Q: What does HISS give for Ti3MoCo2(101) in P4/mmm (thickness t = 5.7 Å)?
A: The electronic DOS in a window of about ±0.2 eV centered on the Fermi energy is 0.493 states/eV per atom.

Task: estimate the HSE result for Bi3Te2Se2(001) in C2/m (thickness t = 14.8 Å).
Answer: electronic DOS in a window of about ±0.2 eV centered on the Fermi energy 0.323 states/eV per atom

Q: What does vdW-DF-cx give for Ti2Co2Cu in P4/mbm?
A: The electronic DOS in a window of about ±0.2 eV centered on the Fermi energy is 0.838 states/eV per atom.

Task: estimate the r2SCAN+SOC result for Mg4AuZn3 in R-3m.
Answer: electronic DOS in a window of about ±0.2 eV centered on the Fermi energy 0.282 states/eV per atom

Q: What does PBEsol+SOC give for SrRh2Sn2(100) in I4/mmm (thickness t = 8.8 Å)?
A: The electronic DOS in a window of about ±0.2 eV centered on the Fermi energy is 0.532 states/eV per atom.

Q: What does OFR2 give for the (100) surface of LaRhNiSnAs in P4/nmm (4.3 Å film)?
A: The electronic DOS in a window of about ±0.2 eV centered on the Fermi energy is 0.704 states/eV per atom.

Q: What does GGA-PBEsol give for a slab model of the (110) surface of ordered Ta0.5Nb0.5W0.5Mo0.5 (about 9 Å thick, with ruthenium in place of the outermost molybdenum)?
A: The electronic DOS in a window of about ±0.2 eV centered on the Fermi energy is 0.822 states/eV per atom.

Q: What does HSEsol give for Ti3Sn(110) in Cmcm (thickness t = 15.0 Å)?
A: The electronic DOS in a window of about ±0.2 eV centered on the Fermi energy is 0.668 states/eV per atom.

Task: estimate the HISS result for Mg4Pd5Au(101) in P4/mmm (thickness t = 12.6 Å).
Answer: electronic DOS in a window of about ±0.2 eV centered on the Fermi energy 0.241 states/eV per atom

Task: estimate the r2SCAN+rVV10 result for the (110) surface of Zr2Ni2In in Cmmm (3.8 Å film) (remark: doubtful).
Answer: electronic DOS in a window of about ±0.2 eV centered on the Fermi energy 1.291 states/eV per atom

Q: What does r²SCAN give for the (100) surface of YFePdSi2 in I-4m2 (7.9 Å film)?
A: The electronic DOS in a window of about ±0.2 eV centered on the Fermi energy is 0.665 states/eV per atom, the spin polarisation of the electronic states near the Fermi level is -18.38 % and the maximum atom-resolved spin moment is 2.092 Bohr magnetons.

Task: estimate the r²SCAN result for YZrZn2 in Fm-3m.
Answer: electronic DOS in a window of about ±0.2 eV centered on the Fermi energy 0.937 states/eV per atom and average Fermi velocity 2.589 10⁵ m/s

Task: estimate the r2SCAN-L result for W7Ag in Cmmm.
Answer: electronic DOS in a window of about ±0.2 eV centered on the Fermi energy 0.484 states/eV per atom

Task: estimate the r2SCAN+SOC result for Cu8In(100) in I4/mmm (thickness t = 7.8 Å) (remark: doubtful).
Answer: electronic DOS in a window of about ±0.2 eV centered on the Fermi energy 0.269 states/eV per atom

Q: What does rVV10 give for a nanosheet of AuF2 (gold difluoride) in Cmce (4L) (remark: doubtful: the k-mesh, or the interpolation on it, may be too coarse)?
A: The electronic DOS in a window of about ±0.2 eV centered on the Fermi energy is 0.478 states/eV per atom.

Q: What does GGA-PBEsol give for the (110) surface of Ta4Ru in I4/m (15.3 Å film)?
A: The electronic DOS in a window of about ±0.2 eV centered on the Fermi energy is 0.943 states/eV per atom.

Task: estimate the HISS result for ZrCu2Ga(110) in Fm-3m (thickness t = 4.3 Å).
Answer: electronic DOS in a window of about ±0.2 eV centered on the Fermi energy 0.569 states/eV per atom

Task: estimate the r²SCAN result for LaRhP(11-20) in P6_3/mmc (thickness t = 8.2 Å).
Answer: electronic DOS in a window of about ±0.2 eV centered on the Fermi energy 0.866 states/eV per atom

Task: estimate the HSE result for a slab model of the (110) surface of Ta3Nb4Rh (about 9 Å thick, with vanadium in place of the outermost niobium).
Answer: electronic DOS in a window of about ±0.2 eV centered on the Fermi energy 0.608 states/eV per atom, spin polarisation of the electronic states near the Fermi level -1.36 % and maximum atom-resolved spin moment 2.350 Bohr magnetons

Task: estimate the optB88-vdW result for the (110) surface of CaAuAgIn in F-43m (4.9 Å film).
Answer: electronic DOS in a window of about ±0.2 eV centered on the Fermi energy 0.581 states/eV per atom

Task: estimate the GGA-PBEsol result for MoCo2(10-10) in P6_3/mmc (thickness t = 4.0 Å).
Answer: electronic DOS in a window of about ±0.2 eV centered on the Fermi energy 1.228 states/eV per atom, spin polarisation of the electronic states near the Fermi level -4.83 % and maximum atom-resolved spin moment 1.056 Bohr magnetons

Q: What does LDA give for VMoSi(10-10) in P-62m (thickness t = 23.0 Å)?
A: The electronic DOS in a window of about ±0.2 eV centered on the Fermi energy is 0.630 states/eV per atom.

Q: What does HSE give for CaLa2Cu3 in P4/mmm?
A: The electronic DOS in a window of about ±0.2 eV centered on the Fermi energy is 0.643 states/eV per atom.

Q: What does GGA-PBEsol give for Ca2Pt2Cd in Immm?
A: The electronic DOS in a window of about ±0.2 eV centered on the Fermi energy is 0.412 states/eV per atom.

Q: What does SOGGA give for Rh2Sn(001) in Pnma (thickness t = 12.0 Å)?
A: The electronic DOS in a window of about ±0.2 eV centered on the Fermi energy is 0.947 states/eV per atom.

Task: estimate the LDA result for TiVCrMn(110) in F-43m (thickness t = 8.2 Å).
Answer: electronic DOS in a window of about ±0.2 eV centered on the Fermi energy 1.326 states/eV per atom

Task: estimate the BLYP result for the (110) surface of Hf2RuRh in P4/mmm (6.8 Å film).
Answer: electronic DOS in a window of about ±0.2 eV centered on the Fermi energy 0.639 states/eV per atom

Q: What does optB88-vdW give for ordered Ta0.5Nb1.5CN(11-20) in P-6m2 (thickness t = 7.5 Å)?
A: The electronic DOS in a window of about ±0.2 eV centered on the Fermi energy is 0.663 states/eV per atom.

Q: What does LDA give for the (100) surface of Y2CuSe in Cmcm (11.6 Å film)?
A: The electronic DOS in a window of about ±0.2 eV centered on the Fermi energy is 0.790 states/eV per atom.

Task: estimate the GGA-PBEsol result for Ti4CoZn3(110) in P4/mmm (thickness t = 6.4 Å).
Answer: electronic DOS in a window of about ±0.2 eV centered on the Fermi energy 1.043 states/eV per atom, spin polarisation of the electronic states near the Fermi level -1.59 % and maximum atom-resolved spin moment 0.896 Bohr magnetons

Task: estimate the r2SCAN+rVV10 result for Zr2TaGe6 in C222.
Answer: electronic DOS in a window of about ±0.2 eV centered on the Fermi energy 0.273 states/eV per atom

Task: estimate the TASK result for AmCl3 in P63/m (remark: doubtful).
Answer: electronic DOS in a window of about ±0.2 eV centered on the Fermi energy 1.419 states/eV per atom and spin polarisation of the electronic states near the Fermi level 100 %